DFT results

rigid-ion Morse (force field) run on SrCaTiO4 (I4mm, tetragonal), -1% biaxial strain in the (001) plane finished: elastic strain energy = 1.767 meV atom⁻¹, mean in-plane normal stress in the tension-positive convention = -2.204 GPa
rev-vdW-DF2 run on As4S4TeSe (Imm2, orthorhombic), +1.5% uniaxial strain along [100] finished: elastic strain energy = 1.236 meV atom⁻¹, stress along the uniaxial loading direction (positive for tension) = 1.010 GPa
PET-OMat-S (machine-learned potential) run on IrNi3Ge2Si2 (Pm), +1.5% biaxial strain in the (100) plane finished: elastic strain energy = 3.467 meV atom⁻¹, mean in-plane normal stress in the tension-positive convention = 2.630 GPa
PET-OMAD-S (machine-learned potential) run on LaZnPO (P4/nmm), +1% biaxial strain in the (100) plane finished: elastic strain energy = 1.152 meV atom⁻¹, mean in-plane normal stress in the tension-positive convention = 1.073 GPa
rev-vdW-DF2 run on ordered Mg0.5Zn0.5O (R-3m, rhombohedral), -4.5% biaxial strain in the (0001) plane finished: elastic strain energy = 46.99 meV atom⁻¹, mean in-plane normal stress in the tension-positive convention = -18.10 GPa
LDA run on wurtzite CuI (P63mc), +1% uniaxial strain along [0001] finished: elastic strain energy = 0.578 meV atom⁻¹, stress along the uniaxial loading direction (positive for tension) = 0.713 GPa
r²SCAN run on ordered W0.5Mo0.5 (Cmmm, orthorhombic), +1.6% biaxial strain in the (100) plane (remark: doubtful) finished: elastic strain energy = 13.54 meV atom⁻¹
PET-OMAD-S (machine-learned potential) run on ordered AlP0.5As0.5 (Pmn2_1, orthorhombic), -0.8% biaxial strain in the (001) plane finished: elastic strain energy = 1.462 meV atom⁻¹, mean in-plane normal stress in the tension-positive convention = -1.373 GPa